DFT results

At the binary-encounter-Bethe (BEB) theory on Hartree-Fock orbitals with an ωB97M-V threshold level, gaseous TeCl(OMe) (name: chloro(methoxo)tellurium) (remark: not checked against measurements) shows a peak electron-impact total ionization cross section (TICS) of 11.9 Å² and an electron energy at the ionization cross section maximum of 70 eV. According to binary-encounter-Bethe (BEB) theory on Hartree-Fock orbitals with an ωB97M-V threshold, gaseous SiF(OH)3 (name: fluorotrihydroxysilane) (remark: not checked against measurements) has a peak electron-impact total ionization cross section (TICS) of 8.08 Å² and an electron energy at the ionization cross section maximum of 102 eV. According to binary-encounter-Bethe (BEB) theory on Hartree-Fock orbitals with an ωB97M-V threshold, gaseous IrCl3(NH2) (name: amidotrichloroiridium) (remark: not checked against measurements; Hartree-Fock's electronic state may differ from DFT's) has a peak electron-impact total ionization cross section (TICS) of 16.2 Å² and an electron energy at the ionization cross section maximum of 75 eV. At the binary-encounter-Bethe (BEB) theory on Hartree-Fock orbitals with an ωB97M-V threshold level, gaseous HfCl3(OH) (name: trichloro(hydroxo)hafnium) (remark: not checked against measurements; Hartree-Fock's electronic state may differ from DFT's) shows a peak electron-impact total ionization cross section (TICS) of 14.0 Å² and an electron energy at the ionization cross section maximum of 76 eV. At the binary-encounter-Bethe (BEB) theory on Hartree-Fock orbitals with an ωB97M-V threshold level, gaseous InMe3(NCMe) (name: (acetonitrile)trimethylindium) (remark: not checked against measurements) shows a peak electron-impact total ionization cross section (TICS) of 20.1 Å² and an electron energy at the ionization cross section maximum of 74 eV. At the binary-encounter-Bethe (BEB) theory on Hartree-Fock orbitals with an ωB97M-V threshold level, gaseous BMe2(NCO) (name: (isocyanato)dimethylborane) (remark: not checked against measurements) shows a peak electron-impact total ionization cross section (TICS) of 11.3 Å² and an electron energy at the ionization cross section maximum of 82 eV. According to binary-encounter-Bethe (BEB) theory on Hartree-Fock orbitals with an ωB97M-V threshold, gaseous MgH(NH2) (name: amidohydridomagnesium) (remark: not checked against measurements) has a peak electron-impact total ionization cross section (TICS) of 6.28 Å² and an electron energy at the ionization cross section maximum of 60 eV. According to binary-encounter-Bethe (BEB) theory on Hartree-Fock orbitals with an ωB97M-V threshold, gaseous Mo(CO)5(CNMe) (name: pentacarbonyl(methyl isocyanide)molybdenum) (remark: not checked against measurements; its ionization threshold is unsure; Hartree-Fock's electronic state may differ from DFT's) has a peak electron-impact total ionization cross section (TICS) of 24.4 Å² and an electron energy at the ionization cross section maximum of 86 eV.